TlGaTeS [R3m], 2D sheet, 1 layer by PBE+D3(BJ) => cleavage energy Ecl 0.3 J m⁻²
Nb3W(110) surface [Fm-3m], 4.6 Å film by PET-MAD-S 1.6 (machine-learned potential) => surface formation energy 2.5 J m⁻²
K2MgCl4(100) surface [I4/mmm], 7.4 Å film by HSE06@PBE => calculated Eg^dir 5.886 eV
moissanite-6H (SiC), N_{C} (site 3 of 3), 4.17% N by PBEsol (remark: doubtful) => total spin moment per cell 0.304 μ_B, largest local magnetic moment (spin contribution) 0.016 μ_B
Cr2SOBr2, sheet by rev-vdW-DF2 => magnetization M 1.0 μB/atom
ordered K0.5Na0.5AlTe2 [I422] by PBEsol => ε∞ (isotropic average) 7.269, directionally averaged long-wavelength refractive index 2.696
CsICl2 [R-3m], (11-20) surface, 6.0 Å film by LDA => surface formation energy 0.1 J m⁻²
wurtzite MgSe by PBEsol => ΔHf -1.2 eV/atom [experiment: MgSe (rocksalt, Fm-3m): formation enthalpy -272.3 kJ/mol (298 K)]